DFT results

Formula; System; Functional; Mean distance from N to 3 Ge neighbours (for the defect's N, 64-site cell, one k-point) [Å]
Ge; As(Ge)–N(Ge), trigonal C_3v center with net charge 0, cell parameters taken from experiment; RPBE; 1.959